Computed values

crystal	space group	functional	result
LaMnAs$_{2}$	P4/nmm, No. 129	r²SCAN	ρλ figure of merit along the worst transport axis 186 ×10⁻¹⁶ Ω m²
LaYGe2	Amm2	r²SCAN	ρλ figure of merit along the worst transport axis 58.0 ×10⁻¹⁶ Ω m²; current spin polarisation P 9 %
CaInGa	C2/m	r²SCAN	ρλ figure of merit along the worst transport axis 34.2 ×10⁻¹⁶ Ω m²
PtBi$_{3}$Te	P2$_{1}$/m, No. 11	r2SCAN+rVV10	ρλ figure of merit along the worst transport axis 65.7 ×10⁻¹⁶ Ω m²
RuPt	Pmmn, No. 59	r²SCAN	ρλ figure of merit along the worst transport axis 9.54 ×10⁻¹⁶ Ω m²
Ca$_{4}$Pd$_{4}$Sn$_{3}$	C2/c, No. 15	r²SCAN	ρλ figure of merit along the worst transport axis 39.6 ×10⁻¹⁶ Ω m²
BaPdPtZn	R3m, No. 160	r²SCAN	ρλ figure of merit along the worst transport axis 34.5 ×10⁻¹⁶ Ω m²
TiNiPdCu	I-4m2	r²SCAN	ρλ figure of merit along the worst transport axis 15.9 ×10⁻¹⁶ Ω m²
LaFe$_{2}$P$_{2}$	I4/mmm, No. 139	r²SCAN	ρλ figure of merit along the worst transport axis 31.6 ×10⁻¹⁶ Ω m²
Y8Si3PTe4	R-3m	r2SCAN+rVV10	ρλ figure of merit along the worst transport axis 52.2 ×10⁻¹⁶ Ω m²
Ba$_{2}$SrGa$_{2}$	Immm, No. 71	r²SCAN	ρλ figure of merit along the worst transport axis 38.4 ×10⁻¹⁶ Ω m²
CoPdGa2	P4/mmm	r²SCAN	ρλ figure of merit along the worst transport axis 14.1 ×10⁻¹⁶ Ω m²; current spin polarisation P 48 %
Mn$_{4}$InSnC$_{2}$	P$\bar{6}$m2, No. 187	r²SCAN	ρλ figure of merit along the worst transport axis 90.4 ×10⁻¹⁶ Ω m²
Hf$_{2}$ZrCo	Pnma, No. 62	r²SCAN	ρλ figure of merit along the worst transport axis 24.4 ×10⁻¹⁶ Ω m²
1T-titanium diselenide	-	r2SCAN+rVV10	ρλ figure of merit along the worst transport axis 271 ×10⁻¹⁶ Ω m²
Ba$_{2}$Au$_{3}$InSn$_{4}$	P$\bar{4}$m2, No. 115	r²SCAN	ρλ figure of merit along the worst transport axis 49.4 ×10⁻¹⁶ Ω m²
Ca3Mg2Ni7	R-3m	r²SCAN	ρλ figure of merit along the worst transport axis 24.1 ×10⁻¹⁶ Ω m²
Mg$_{8}$RhPd$_{2}$	C2/m, No. 12	r²SCAN	ρλ figure of merit along the worst transport axis 16.7 ×10⁻¹⁶ Ω m²
Co$_{4}$PdIn$_{5}$	P4/mmm, No. 123	r²SCAN	ρλ figure of merit along the worst transport axis 34.5 ×10⁻¹⁶ Ω m²
Au$_{2}$Zn$_{2}$Al	Pmmn, No. 59	r²SCAN	ρλ figure of merit along the worst transport axis 15.1 ×10⁻¹⁶ Ω m²
Ni3RhSe6	R3	r²SCAN	ρλ figure of merit along the worst transport axis 78.1 ×10⁻¹⁶ Ω m²
Rh2ZrGa	I4/mmm	r²SCAN	ρλ figure of merit along the worst transport axis 97.6 ×10⁻¹⁶ Ω m²
Zr6O	P-31c	r²SCAN	ρλ figure of merit along the worst transport axis 52.7 ×10⁻¹⁶ Ω m²
La2MgCu4Si3	P-4m2	r²SCAN	ρλ figure of merit along the worst transport axis 24.8 ×10⁻¹⁶ Ω m²
MgTiZn$_{6}$	P4/mmm, No. 123	r²SCAN	ρλ figure of merit along the worst transport axis 11.2 ×10⁻¹⁶ Ω m²
Sc$_{4}$Nb$_{2}$Al$_{3}$C$_{3}$	C2/c, No. 15	r²SCAN	ρλ figure of merit along the worst transport axis 64.0 ×10⁻¹⁶ Ω m²
Pd$_{8}$Si$_{2}$Bi	C2/m, No. 12	r²SCAN	ρλ figure of merit along the worst transport axis 17.2 ×10⁻¹⁶ Ω m²
Ca$_{3}$Ni$_{7}$In$_{2}$	R$\bar{3}$m, No. 166	r²SCAN	ρλ figure of merit along the worst transport axis 20.2 ×10⁻¹⁶ Ω m²
Y3Rh9In3Si2	P-62m	r²SCAN	ρλ figure of merit along the worst transport axis 35.6 ×10⁻¹⁶ Ω m²
CoGa3	Cmcm	r²SCAN	ρλ figure of merit along the worst transport axis 54.5 ×10⁻¹⁶ Ω m²
Zr2Cr3Fe	Amm2	r²SCAN	ρλ figure of merit along the worst transport axis 31.7 ×10⁻¹⁶ Ω m²; current spin polarisation P 12 %
LaRhZnGe$_{2}$	I$\bar{4}$m2, No. 119	r²SCAN	ρλ figure of merit along the worst transport axis 19.9 ×10⁻¹⁶ Ω m²